When a CuInP2S6-type monolayer of CuInP2S6 (at -1% biaxial strain, relaxed from a polar start, dipole pointing up) is calculated with PBEsol (remark: not checked against measurements), the valence band edge Ev relative to the vacuum above the top surface is -5.744 eV and the conduction band edge with respect to the vacuum level above the slab is -3.969 eV.
We ran rev-vdW-DF2 with spin-orbit coupling on a 5-layer stack of WS2 in AbA BcB CbC BaB AbA stacking (sites lettered from the bottom, anions in capitals) (remark: not checked against measurements) and found that its zone-center VBM energy with the top-side vacuum level set to zero is -5.397 eV, its wavefunction weight on layer 1 from the bottom at the valence band edge Ev is 2 %, its wavefunction weight on layer 2 from the bottom at the valence band edge Ev is 15 %, its wavefunction weight on layer 3 from the bottom at the valence band edge Ev is 34 %, its wavefunction weight on layer 4 from the bottom at the valence band edge Ev is 38 % and its wavefunction weight on layer 5 from the bottom at the valence band edge Ev is 10 %.
When 2L Ga₂Se₃ (α-In₂Se₃ type, fourfold sides inward, AcBbA BcCaB) (stacking notation starts at the bottom, capitals mark anions) is calculated with optB86b-vdW (remark: not checked against measurements), the valence band edge Ev relative to the vacuum above the top surface is -6.138 eV and the conduction band edge with respect to the vacuum level above the slab is -5.407 eV.
When an anti-aligned HfSe₂ bilayer in the AbC AcB registry (-4% in-plane biaxial strain, sites labeled bottom to top, uppercase for anions and lowercase for cations) is calculated with HSE06 on r2SCAN+rVV10 geometries (remark: not checked against measurements), the zone-center VBM energy with the top-side vacuum level set to zero is -5.511 eV, the wavefunction weight on layer 1 from the bottom at the valence band edge Ev is 82 %, the wavefunction weight on layer 2 from the bottom at the valence band edge Ev is 18 %, the CBM energy at the M point referenced to the top-surface vacuum level is -4.956 eV, the wavefunction weight on layer 1 from the bottom at the conduction band edge Ec is 1 % and the wavefunction weight on layer 2 from the bottom at the conduction band edge Ec is 99 %.
We ran r2SCAN+rVV10 on monolayer SnSe (SnS type) (+2% zigzag strain, transverse lattice parameter fixed, optimized from a polar starting geometry) (remark: not checked against measurements) and found that its valence band maximum relative to the vacuum above (at 0.78 of the way from Γ to X) is -4.767 eV and its conduction band minimum relative to the vacuum above (at 0.80 of the way from Γ to X) is -3.270 eV.
When an SnS-type monolayer of GeSe (relaxed from a polar start) is calculated with r2SCAN+rVV10 (remark: not checked against measurements), the valence band maximum relative to the vacuum above (at 0.78 of the way from Γ to X) is -4.960 eV and the energy of the conduction band bottom at 0.76 of the Γ-to-Y line with the top-side vacuum level set to zero is -3.383 eV.
We ran LDA on a parallel bilayer of BN in Ab Bc stacking (at +4% biaxial strain, sites lettered from the bottom, anions in capitals) (remark: not checked against measurements) and found that its valence band edge Ev relative to the vacuum above the top surface is -6.100 eV and its conduction band edge with respect to the vacuum level above the slab is -2.012 eV.
When a stack of MoS2, MoS2 and WS2 (bottom to top) in AbA BcB CaC stacking (bottom-up stacking notation, uppercase anions, strained into a commensurate 1×1 cell) is calculated with LDA (remark: not checked against measurements), the valence band edge Ev relative to the vacuum above the top surface is -5.493 eV and the conduction band edge with respect to the vacuum level above the slab is -4.549 eV.
When monolayer SnS2 on a polar monolayer of α-In2Se3-type Ga2Se3 (1×1 on 1×1 cells, the polar layer strained to fit, the polar layer's dipole towards SnS2, which lies on its fourfold side) is calculated with HSE06 on r2SCAN+rVV10 geometries (remark: not checked against measurements; rough, as the gap is nearly or fully closed), the VBM vs. upper vacuum level (at 0.24 of Γ→M) is -4.941 eV, the wavefunction weight on layer 1 from the bottom at the valence band edge Ev is 100 %, the wavefunction weight on layer 2 from the bottom at the valence band edge Ev is 0.00 %, the CBM energy at the M point referenced to the top-surface vacuum level is -4.938 eV, the wavefunction weight on layer 1 from the bottom at the conduction band edge Ec is 2 % and the wavefunction weight on layer 2 from the bottom at the conduction band edge Ec is 98 %.
When the WSSe/WSe₂ bilayer (AbA BaB stacking, top layer ordered S-W-Se from the interface outward) (bottom-up stacking notation, uppercase anions, strained into a commensurate 1×1 cell) is calculated with optB86b-vdW (remark: not checked against measurements), the valence band edge Ev relative to the vacuum above the top surface is -4.594 eV and the conduction band edge with respect to the vacuum level above the slab is -3.624 eV.
When ML PtS₂ atop polar ML α-In₂Se₃ (cells: 2×2 on √3×√3, twist: 30°, polar layer: strained to match, dipole away from PtS₂, sixfold side at the interface) is calculated with optB86b-vdW (remark: not checked against measurements), the valence band edge Ev relative to the vacuum above the top surface is -6.322 eV and the conduction band edge with respect to the vacuum level above the slab is -5.714 eV.
When R-type (parallel) bilayer InSe with the stacking sequence AbbA BccB (stacking notation starts at the bottom, capitals mark anions) is calculated with optB86b-vdW (remark: not checked against measurements), the valence band edge Ev relative to the vacuum above the top surface is -5.824 eV and the conduction band edge with respect to the vacuum level above the slab is -4.793 eV.